First-principles data

Task: estimate the N12 result for CdCu in P4/mmm, no. 123.
Answer: cell volume per atom 15.9 Å³/atom

Q: What does HSE06 hybrid DFT give for YCd$_2$SbO$_6$ in R3, no. 146?
A: The calculated smallest direct gap is 3.506 eV.

Q: What does DFT (PBEsol) give for GaInS2 in R3m?
A: The m$_h$* (harmonic average over directions) is 0.425 m_e.

Q: What does HSE12s give for LuPtP in Amm2?
A: The calculated band gap is 0.00 eV.

Q: What does rSCAN give for Ba$_2$SiTe$_4$ in P2$_1$/m, no. 11 (remark: doubtful: it includes the strain energy of another functional's geometry)?
A: The E$_{form}$ is -1.26 eV atom⁻¹.

Task: estimate the r2SCAN meta-GGA result for Ti$_2$ZnAl in I4/mmm, no. 139.
Answer: basal-plane resistivity scaling figure of merit (ρ$_{0λ}$) 8.227 10⁻¹⁶ Ω m² and bulk resistivity × MFP, c direction 15.94 10⁻¹⁶ Ω m²

Q: What does DFT (PBEsol) give for NbIn$_3$ in I4/mmm, no. 139?
A: The bulk modulus K is 105 GPa.

Task: estimate the DFT-LDA result for A15 trivanadium silicide in Pm-3n, no. 223.
Answer: DOS within ~0.2 eV of E$_F$ 1.567 states/eV per atom